DFT results

One NH3 molecule in SiOₓ (amorphous, x = 1.75, cell formula Si40O70) (at one cell's bottleneck, in a ring of 10 Si and 9 O atoms, centred 1.86 Å from the nearest atom of the undisturbed glass, closest contact H to O 2.09 Å, at the transition state) was studied in r²SCAN+rVV10 (remark: the glass is a bond-switching model; a lower path may be missing), where its 7th highest harmonic frequency of the guest (host atoms fixed) equals 700 cm⁻¹, its 8th highest harmonic frequency of the guest (host atoms fixed) equals 560 cm⁻¹, its 9th highest harmonic frequency of the guest (host atoms fixed) equals 340 cm⁻¹, its 10th highest harmonic frequency of the guest (host atoms fixed) equals 260 cm⁻¹ and its 11th highest harmonic frequency of the guest (host atoms fixed) equals 210 cm⁻¹.